## Mn$_3$Fe$_2$Pt (space group P3m1)
PBEsol results
remark: not the ground state; doubtful
electronic DOS in a window of about ±0.2 eV centered on the Fermi energy: 1.207 states/eV per atom
spin polarisation in the vicinity of the Fermi level: 1.27 %
Hill shear modulus: 140.7 GPa
VRH Young's modulus: 347.2 GPa
C11: 475.3 GPa
C12: 132.7 GPa

## In3Au2P5 (space group P4/mmm), on the lattice of In3Ga2P5
PBEsol results
electronic DOS in a window of about ±0.2 eV centered on the Fermi energy: 0.475 states/eV per atom

## HfNi2Si2 (space group I4/mmm), +1.5% uniaxial strain along [100], other dimensions held
PBEsol results
electronic DOS in a window of about ±0.2 eV centered on the Fermi energy: 0.516 states/eV per atom
E(ε) − E(0): 2.344 meV atom⁻¹
longitudinal stress in uniaxial tension (+) or compression (−): 3.880 GPa

## HfCr$_4$Al$_3$ (space group P4/mmm)
HSE06 results
remark: doubtful: it relaxed to a cell whose proportions differ from the given one's by over 8%
electronic DOS in a window of about ±0.2 eV centered on the Fermi energy: 0.281 states/eV per atom
spin polarisation in the vicinity of the Fermi level: -51.17 %
highest spin moment of any atom: 3.434 μB

## Hf$_6$NiGa$_2$ (space group P-62m)
LDA results
electronic DOS in a window of about ±0.2 eV centered on the Fermi energy: 1.069 states/eV per atom

## BaCoZn$_3$ (space group Pm-3m)
rMS-RPBEl results
electronic DOS in a window of about ±0.2 eV centered on the Fermi energy: 0.497 states/eV per atom

## UIrGa$_5$ (space group P4/mmm), under uniaxial strain of +0.5% in the [100] direction
r2SCAN results
electronic DOS in a window of about ±0.2 eV centered on the Fermi energy: 0.421 states/eV per atom
E(ε) − E(0): 0.295 meV atom⁻¹
longitudinal stress in uniaxial tension (+) or compression (−): 1.056 GPa

## Ta3Co (space group Cmcm)
HSE06 results
remark: doubtful: a missing or small moment may come from starting with too little spin, or none
electronic DOS in a window of about ±0.2 eV centered on the Fermi energy: 0.859 states/eV per atom